{"compound": "H-saturated Si(100)-2×1 (two H per dimer, one on each Si)", "system": "band of the antisymmetric C-H stretch of CH2 bonded to C and Si (mixed with the antisymmetric C-H stretch of CH2 bonded to two C; one mode per cell) at the reacting site after the step Si-H* + Si(nPr)Cl3 → Si-Si(nPr)Cl2* + HCl, 1.2 nm² cell", "method": "r2SCAN+rVV10", "remark": "the product may have lower forms", "harmonic normal-mode frequency [cm^-1]": 3047, "ν_anh (Morse estimate) [cm^-1]": 2917, "harmonic band position after H → D exchange [cm^-1]": 2255}
{"compound": "InGaZnO4 in a low-density amorphous state at 5.24 g/cm³", "system": "O atom (bonded to 1 In and 3 Zn; 3.44 Å from the defect) at an O vacancy (charge 0; the missing O was bonded to 2 Ga and 1 Zn; nearest metals Zn at 1.4 Å, Ga at 1.7 Å, Ga at 2.8 Å, Ga at 3.6 Å and In at 3.7 Å)", "method": "r2SCAN", "remark": "not checked against measurements; a learned potential made the glass; with the core hole its sign may differ", "O 1s binding energy shift in the initial-state approximation, relative to the O mean in the pristine film [eV]": 0.43, "O 1s BE shift (initial state only, same atom, defective minus pristine) [eV]": 0.10}
{"compound": "single gas-phase pair of neutral Ne and Al atoms", "system": "lowest electronic state found, spin-unrestricted", "method": "scalar-relativistic r2SCAN", "2M_S at R = 2.6 Å": 1, "2M_S at R = 2.8 Å": 1, "2M_S at R = 3 Å": 1}
{"compound": "Al(CH3)2F* → Al(CH3)F* + CH3* on Rh(111)", "method": "rev-vdW-DF2", "Al-C separation at the saddle point for the dissociating bond [Å]": 2.46, "absolute value of the transition-state imaginary frequency, frozen slab [cm^-1]": 62, "Bader charge on the adsorbate in the transition state (net) [e]": 0.77, "zero-point energy contribution to the forward activation barrier [eV]": -0.01}
{"compound": "dipolar dissociation (DD) channel e⁻ + WOCl3 → Cl⁻ + [WOCl2]⁺ + e⁻ (gas phase)", "method": "B2GP-PLYP-D3(BJ)//ωB97X-D3(BJ)", "remark": "not checked against measurements", "thermochemical threshold at 0 K [eV]": 8.92}
{"compound": "(0001)-oriented wurtzite-phase ZnO, surface-hydroxylated to 5.6 bridging OH groups/nm²", "system": "Hf atom (in C6H18HfN3; bonded to 3 N, and to 2 O of the surface) of the adsorbed product of the step O-H* + Hf(NMe2)4 → O-Hf(NMe2)3* + HNMe2, coverage 0.92 per nm²", "method": "PBEsol ΔSCF on r2SCAN+rVV10 geometries", "remark": "its lab check passed, but had no case like this; the slab has an unscreened polarization field; the slab's own field lowers the top's lines by roughly 0.2 eV against the substrate's; its calibration, in a metal, may not carry over; the product may have lower forms; less sure for a transition metal in a compound", "Hf 4f7/2 XPS peak position on a binding-energy scale zeroed at the adsorbate-free surface's vacuum level and calibrated with one measured line [eV]": 18.30}
{"compound": "amorphous Si3N4 with 4.3 NH2 and 4.3 NH per nm²", "system": "Cl atom (bonded to Cl, and to N of the surface) of intact adsorbed Cl2, coverage 0.86 per nm²", "method": "HSE06 ΔSCF on r2SCAN+rVV10 geometries", "remark": "its lab check passed, but had no case like this; one small patch, and a learned potential made the glass; the surface is metastable, as it has a lower form; less sure, as electrons probably drifted into a level that the hole pulls down", "Cl 2p3/2 XPS peak position on a binding-energy scale zeroed at the adsorbate-free surface's vacuum level and calibrated with one measured line [eV]": 203.88}
{"compound": "CH3N(C)CH2CNC* → CH3N(C)CH2C* + CN* on Ni(111)", "method": "rev-vdW-DF2", "N-C separation at the saddle point for the dissociating bond [Å]": 1.83, "absolute value of the transition-state imaginary frequency, frozen slab [cm^-1]": 422, "Bader charge on the adsorbate in the transition state (net) [e]": -0.99, "zero-point energy contribution to the forward activation barrier [eV]": -0.06}
{"compound": "N interstitial at the coincidence-site-lattice interface between RuAl(110) and Ta-terminated TaN(0001) with the WC structure", "system": "one solute atom per 1.51 nm², matched at 6:10 surface cells, rotated by 24.7°, TaN strained by 1.6% and -0.5%", "method": "PBEsol", "remark": "the same calculation in r2SCAN missed its lab check; an idealized interface, with no sites tried inside the TaN; the conductor would break within itself first", "Rice-Wang ΔW_sep per solute, solute retained on the cleaved TaN surface (< 0 embrittling) [eV]": -1.56}
{"compound": "a 5-atom Mo cluster on bare monoclinic HfO2(-111)", "system": "unreacted with the surface", "method": "r2SCAN+rVV10", "remark": "this method missed its lab check", "energy of the heaped or upright form less the flat-lying form [eV]": -0.80}
{"compound": "silyl-transfer reaction TaF5 + SiH4 → Ta(SiH3)F4 + HF in the gas phase", "method": "ωB97M-V//ωB97X-D3(BJ)", "Eckart tunnelling factor κ at 100 °C for the highest TS": 1, "Eckart tunnelling factor κ at 200 °C for the highest TS": 1, "Eckart tunnelling factor κ at 300 °C for the highest TS": 1, "Eckart tunnelling factor κ at 400 °C for the highest TS": 1}
{"compound": "amorphous SiO2 with 4.1 OH per nm²", "system": "reaction O-H* + InCp → O-In* + CpH (InCp = (cyclopentadienyl)indium), 1.45 nm² cell, gas at 10 Pa", "method": "transition-state theory on ωB97M-V//r2SCAN+rVV10", "remark": "not checked against measurements; one patch of a glass that a learned potential made; the slab has a lower form", "Arrhenius activation energy for product desorption into the gas phase at 250 °C [eV]": 0.50, "log10 of the desorption rate constant of the gaseous product in s⁻¹ at 250 °C": 11.0}
{"compound": "4H-SiC", "space_group": "P63mc, No. 186", "system": "Zn on the Si site, 4H polytype, hexagonal (h) Si site, charge -2, no free-carrier scattering, 1e20 defects/cm³, averaged over directions", "method": "PBEsol (partly with r2SCAN force constants) + T-matrix and Boltzmann transport", "remark": "the same calculation in r2SCAN missed its lab check on dopants that give free carriers; from a small supercell, whose images affect the defect strongly", "LTC at 300 K with the defect modelled solely by its mass difference ΔM [W/m-K]": 240}
{"compound": "acid–base equilibrium [Ta(OH)3(H2O)3]²⁺ ⇌ H⁺ + [Ta(OH)4(H2O)2]⁺ in aqueous medium", "method": "ωB97M-V/C-PCM//B3LYP-D4 with no outer waters and a literature proton hydration energy", "remark": "the same calculation in ωB97M-V/SMD missed its lab check", "−log K_a at 25 °C": -15.5}
{"compound": "the reaction MoO2Br2* + SiH3* → MoO2Br* + SiH3Br* on Mo(111)", "method": "rev-vdW-DF2", "remark": "this method puts whole depositions too far uphill", "surface reaction energy ΔE, each adsorbate in its own cell [eV]": 1.58}
{"compound": "an O vacancy near the interface of amorphous Al2O3 on amorphous InGa3Zn2O8", "system": "1.6 Å into the amorphous InGa3Zn2O8 from interface 2, at a site bonded to 1 Ga + 2 Zn", "method": "r2SCAN", "remark": "one site in one model; one charge is only metastable; the glass itself may hold the carrier; includes a wider rearrangement of the stack; a lower structure may be missing; the same calculation in HSE06 missed its lab check", "(+2/0) charge transition level above the a-InGa3Zn2O8 VBM [eV]": 2.59}
{"compound": "neutral complex [Zr(C2O4)(OH)2(H2O)3] in water", "system": "pentagonal bipyramidal, singlet, ligand bound by 2 carboxyl O; ligand, in any protonation state: oxalate", "method": "B3LYP-D4/C-PCM with 12 explicit outer waters", "average Zr–O bond distance for coordinated carboxy groups [Å]": 2.194, "d_avg(Zr–OH) [Å]": 2.040, "average Zr–OH₂ bond length [Å]": 2.285, "count of donated hydrogen bonds to outer-sphere water": 7, "no. of H-bonds accepted from outer H₂O": 5}
{"compound": "reaction Al(C2H5)(acac)* → Al(acac)* + C2H5* on Al/Sc-terminated Al3Sc(111)", "system": "acac: acetylacetonate", "method": "rev-vdW-DF2", "Al-C separation at the saddle point for the dissociating bond [Å]": 2.42, "absolute value of the transition-state imaginary frequency, frozen slab [cm^-1]": 119, "Bader charge on the adsorbate in the transition state (net) [e]": -0.91, "zero-point energy contribution to the forward activation barrier [eV]": -0.02}
{"compound": "reaction WHCp2* → WCp2* + H* on W(110)", "method": "harmonic transition-state theory on optB88-vdW//rev-vdW-DF2", "remark": "the same calculation in rev-vdW-DF2 missed its lab check on barriers", "log₁₀ of the forward rate constant k_f (s⁻¹) at 200 °C": 11.6, "log₁₀ of the forward rate constant k_f (s⁻¹) at 300 °C": 11.9, "log₁₀ of the forward rate constant k_f (s⁻¹) at 400 °C": 12.0, "log10 of the reverse rate constant in s⁻¹ at 300 °C, per site at unit coverages": 10.5}
{"compound": "ordered Hf0.5Zr0.5O2", "space_group": "Cmmm, No. 65", "system": "C on the Zr site", "method": "r2SCAN", "number of unpaired electrons in the +4 charge state": 0.0, "number of unpaired electrons in the +1 charge state": 1, "number of unpaired electrons in the 0 charge state": 0.0, "number of unpaired electrons in the -2 charge state": 0.0}
{"compound": "ZrO2 with the monoclinic P21/c structure, Mg acceptors on 3.12% of the cation sublattice, O-site vacancies (1.56%) providing charge compensation", "system": "stress-free, one quasi-random Zr31MgO63 cell", "method": "PBEsol", "orientationally averaged static dielectric constant, clamped cell": 20.1, "minimum principal static dielectric constant (clamped, constant strain)": 16.9, "middle eigenvalue of the static dielectric tensor at fixed strain": 21.0, "largest eigenvalue of the static dielectric tensor at fixed strain": 22.5}
{"compound": "Cu2O", "space_group": "Pn-3m", "system": "P on O's site", "method": "G0W0 from r2SCAN + r2SCAN relaxation energies", "remark": "spin-orbit coupling matters here, and is left out; the carriers probably lie mostly on the host's atoms; not converged with the cell's size; not checked against measurements", "charge-state transition level (0/-) referenced to the VBM [eV]": 0.73}
{"compound": "amorphous In-Ga-Zn oxide (In:Ga:Zn = 1:4:1)", "system": "Ga atom (bonded to 4 O; 3.99 Å from the defect) at an O vacancy holding one H (charge -1; as H on metal; the missing O was bonded to 3 Ga; nearest metals Ga at 1.8 Å, Ga at 2.0 Å, Ga at 2.3 Å, In at 2.8 Å and Ga at 2.9 Å)", "method": "HSE06 on r2SCAN geometries", "remark": "such values missed their lab check; a learned potential made the glass; metals trap two of the electrons, and in HSE06 such forms are almost never as stable as charge +1; includes a lasting rearrangement of the glass", "⁷¹Ga NMR quadrupolar coupling parameter C_Q [MHz]": -9.5}
{"compound": "β-Ga2O3 (C2/m) with W on 2.5% of the Ga sites (9.5×10²⁰ cm⁻³)", "system": "periodic array of neutral dopants, site beside 6 O, at the undoped r2SCAN lattice, no spin-orbit coupling", "method": "TASK on r2SCAN geometries", "remark": "not checked against measurements", "theoretical mean energy of the second-lowest majority-spin W d level in the gap (above the valence band edge) [eV]": 3.78, "theoretical bottom of the second-lowest majority-spin W d level in the gap (above the valence band edge) [eV]": 3.77, "theoretical top of the second-lowest majority-spin W d level in the gap (above the valence band edge) [eV]": 3.78, "filling of the second-lowest majority-spin W d level in the gap [%]": 100, "share on W of the second-lowest majority-spin W d level in the gap [%]": 79}